DFT results

Compound & Space group & Functional & d ln M/d ln V & K [GPa] \\
\hline
monoclinic Co$_{3}$O$_{5}$F & No. 10 & r2SCAN+U & 2.58 & 193 \\
Nb4Fe4Si7 & I4/mmm & r2SCAN & 3.16 & 190 \\